Q: What does r²SCAN+SOC give for rhombohedral Sc4Rh2Ga (R-3m)?
A: The density of states within about 0.4 eV of the Fermi energy is 0.549 states/eV per atom.

Q: What does DFT-PBEsol give for a neutral O interstitial in Sn3Si4C3 (P1) (30-atom cell)?
A: The density of states within about 0.4 eV of the Fermi energy is 0.175 states/eV per atom.

Task: estimate the HSE12s result for a neutral vacant carbon site (VC) (next to 4 Nb and 2 Ti) in triclinic TiNb4TaC6 (P1) (supercell size: 36 atoms).
Answer: density of states within about 0.4 eV of the Fermi energy 0.274 states/eV per atom

Q: What does DFT-PBEsol give for strontium on the barium site (SrBa) in tetragonal BaMg2AgGa (I4mm) (1/5 substitution)?
A: The density of states within about 0.4 eV of the Fermi energy is 0.687 states/eV per atom.

Task: estimate the DFT-PBEsol result for bismuth on the phosphorus site (BiP) in hexagonal Zr5Sn3P (P63/mcm) (1/4 substitution).
Answer: density of states within about 0.4 eV of the Fermi energy 0.507 states/eV per atom

Q: What does DFT-r2SCAN give for aluminum on the germanium site (AlGe) in monoclinic GeSi4C4Sn (Cm) (1/5 substitution)?
A: The density of states within about 0.4 eV of the Fermi energy is 0.086 states/eV per atom.

Q: What does HISS give for tetragonal Ta6VRu (I4/mmm)?
A: The density of states within about 0.4 eV of the Fermi energy is 0.756 states/eV per atom.

Q: What does HSE12s give for orthorhombic Ca2Pt3InGa4 (C222)?
A: The density of states within about 0.4 eV of the Fermi energy is 0.378 states/eV per atom.

Task: estimate the DFT-r2SCAN result for monoclinic BaCa3Sn2Sb4 (C2).
Answer: density of states within about 0.4 eV of the Fermi energy 0.363 states/eV per atom

Q: What does DFT (LDA) give for monoclinic Rh9BiP5 (P2) (far configuration)?
A: The density of states within about 0.4 eV of the Fermi energy is 0.428 states/eV per atom.

Q: What does DFT-r2SCAN give for monoclinic Zr15SnNb4C8N12 (Cm)?
A: The density of states within about 0.4 eV of the Fermi energy is 0.251 states/eV per atom.

Task: estimate the HSEsol result for the neutral yttrium self-interstitial (Y_{i}) in hexagonal YRu6As4 (P-6m2) (supercell size: 33 atoms).
Answer: density of states within about 0.4 eV of the Fermi energy 0.318 states/eV per atom

Q: What does DFT-PBEsol give for Sr5CaNi3Si9 (Amm2)?
A: The density of states within about 0.4 eV of the Fermi energy is 0.360 states/eV per atom and the mixing enthalpy with respect to P-62m Ca2NiSi3 and P-62m Sr2NiSi3 is -6.113 meV atom⁻¹.

Q: What does rMS-RPBEl give for hexagonal HfPtAl (P-62c)?
A: The density of states within about 0.4 eV of the Fermi energy is 0.400 states/eV per atom.

Q: What does DFT-HSE06 give for sodium on the tantalum site (NaTa) in rock-salt tantalum monocarbide (1/27 substitution)?
A: The density of states within about 0.4 eV of the Fermi energy is 0.225 states/eV per atom.

Q: What does rVV10 give for chromium on the tungsten site (Cr_{W}) (site 1 of 2) in monoclinic W2VSnS8 (Cm) (1/4 substitution) (remark: doubtful)?
A: The density of states within about 0.4 eV of the Fermi energy is 0.428 states/eV per atom, the near-EF spin polarization is 9.49 %, the net spin magnetic moment per cell is 0.166 μ_B and the largest atomic spin magnetic moment is 1.529 μ_B.

Task: estimate the DFT-PBEsol result for orthorhombic Zr2SbO2 (Fmmm) (remark: doubtful: it relaxed to a cell whose proportions differ from the given one's by over 8%).
Answer: density of states within about 0.4 eV of the Fermi energy 0.306 states/eV per atom

Task: estimate the vdW-DF2 result for Nb2Co2Cu (P4/mbm).
Answer: density of states within about 0.4 eV of the Fermi energy 0.863 states/eV per atom

Task: estimate the DFT-HSE06 result for Ca substituting for Sn in Ti2Sn (P63/mmc) (1 in 12) (remark: doubtful: the average over energy may be far from the value at the Fermi level itself, and can even change the other way).
Answer: density of states within about 0.4 eV of the Fermi energy 0.506 states/eV per atom

Task: estimate the rVV10 result for chlorine on the sulfur site (ClS) (site 2 of 2) in trigonal Hf2TaS4Se2 (P-3m1) (1/16 substitution).
Answer: density of states within about 0.4 eV of the Fermi energy 0.350 states/eV per atom

Task: estimate the WC result for TiAl2 (I4/mmm).
Answer: density of states within about 0.4 eV of the Fermi energy 0.657 states/eV per atom

Q: What does BEEF-vdW give for neutral antisite copper on the rhodium sublattice (CuRh) in tetragonal Rh2CuAl (P4/mmm) (supercell size: 32 atoms)?
A: The density of states within about 0.4 eV of the Fermi energy is 0.772 states/eV per atom.

Q: What does DFT-r2SCAN give for a neutral S-on-Se antisite in Y8PtSe3S4 (R-3m) (32-atom cell)?
A: The density of states within about 0.4 eV of the Fermi energy is 0.447 states/eV per atom.

Q: What does BEEF-vdW give for monoclinic Ca3Ni7Si2 (C2/m)?
A: The density of states within about 0.4 eV of the Fermi energy is 0.555 states/eV per atom.